We ran HSE06 on r2SCAN geometries on a Zn atom (bonded to 4 O; 3.63 Å from the defect) at an O vacancy (charge 0; the missing O was bonded to 2 Ga and 1 Zn; nearest metals Zn at 1.5 Å, Ga at 1.9 Å, Ga at 2.4 Å, Zn at 3.2 Å and Zn at 3.4 Å) in non-crystalline Ga-Zn oxide of metal composition Ga:Zn = 1:2 (remark: such values missed their lab check; a learned potential made the glass) and found that its quadrupole coupling C_Q of ⁶⁷Zn is -15.2 MHz.

When a Zn atom (bonded to 4 O; 3.06 Å from the defect) at interstitial H (charge +1; as a hydroxyl; nearest metals Zn at 2.6 Å, Zn at 2.6 Å, Zn at 2.7 Å, Zn at 3.1 Å and Ga at 3.4 Å) in non-crystalline Ga-Zn oxide of metal composition Ga:Zn = 1:5 is calculated with HSE06 on r2SCAN geometries (remark: such values missed their lab check; a learned potential made the glass; includes a lasting rearrangement of the glass), the quadrupole coupling C_Q of ⁶⁷Zn is 24.4 MHz.

When a Zn atom (bonded to 4 O at 1.90 to 2.03 Å) in amorphous In-Ga-Zn-O (In:Ga:Zn = 2:1:3) (defect-free quenched configuration #3) is calculated with LAK on r2SCAN geometries (remark: such values missed their lab check; a learned potential made the glass), the quadrupole coupling C_Q of ⁶⁷Zn is 26.9 MHz.

When a Zn atom (bonded to 4 O; 3.24 Å from the defect) at an O vacancy holding one H (charge -1; as H on metal; the missing O was bonded to 1 In and 3 Zn; nearest metals Zn at 1.7 Å, Zn at 1.9 Å, In at 2.1 Å, Zn at 2.6 Å and Zn at 2.9 Å) in non-crystalline In-Zn oxide of metal composition In:Zn = 1:5 is calculated with LAK on r2SCAN geometries (remark: such values missed their lab check; a learned potential made the glass; it may ionize in a larger cell; metals trap two of the electrons, and in HSE06 such forms are almost never as stable as charge +1; the sign means little, as η is near 1), the quadrupole coupling C_Q of ⁶⁷Zn is 19.6 MHz.

When a Zn atom (bonded to 4 O; 3.23 Å from the defect) at an O vacancy holding two H (charge +2; as one H on metal and a hydroxyl; the missing O was bonded to 1 Ga and 2 Zn; nearest metals Ga at 1.7 Å, Zn at 2.1 Å, Zn at 2.1 Å, Zn at 2.9 Å and Zn at 3.8 Å) in amorphous Ga-Zn oxide (Ga:Zn = 1:1) is calculated with HSE06 on r2SCAN geometries (remark: such values missed their lab check; a learned potential made the glass; the sign means little, as η is near 1), the quadrupole coupling C_Q of ⁶⁷Zn is 29.8 MHz.

We ran r2SCAN on a Zn atom (bonded to 4 O; 3.38 Å from the defect) at an O vacancy holding one H (charge +1; as H on metal; the missing O was bonded to 4 Zn; nearest metals Zn at 1.8 Å, Zn at 1.8 Å, Zn at 2.0 Å, Zn at 2.4 Å and Zn at 3.1 Å) in non-crystalline In-Zn oxide of metal composition In:Zn = 1:2 (remark: such values missed their lab check; a learned potential made the glass) and found that its quadrupole coupling C_Q of ⁶⁷Zn is -5.9 MHz and its field-gradient asymmetry η is 0.23.